DFT results

K6HgSe4 [P63mc] was studied in r²SCAN+rVV10, harmonic, where its maximum phonon frequency (r2SCAN) equals 190 cm-1, its softest unstable phonon frequency calculated with the r2SCAN functional (negative, or 0 if there is none) equals 0 cm-1, its min. optical phonon freq. at Γ (DFT-r2SCAN, neg. if imag.) equals 41 cm-1, its average vibrational frequency of K (r2SCAN) equals 111 cm-1, its 1D u_rms(K) at 0 K (r2SCAN) equals 0.0679 Å and its vdW-corrected r2SCAN mean force constant ⟨k⟩ of K atoms equals 31 N/m. Within r²SCAN+rVV10, V2Mo2O11 [C2/m] is found to have a lowest optic-mode frequency ω_opt,min of -177 cm-1 and a wavenumber of the highest vibrational mode at the Brillouin zone center with TO–LO splitting of 1073 cm-1. Within r2SCAN meta-GGA, Zr₄PdZn [Cmmm] is found to have a solar absorptivity of a planar surface of 39 %, a −Re(ε)/Im(ε) at a wavelength of 633 nm of 0.03, a reflectivity at 633 nm of 58 %, a daylight transmittance at a film thickness of 10 nm of 18 %, a reflectance difference between polarizations at 633 nm of 5 points and an imaginary part of the interband dielectric function averaged over 800–2500 nm of 43.8. LaSn [Cmcm] was studied in r2SCAN meta-GGA, where its net magnetization equals 0.0 μB per atom.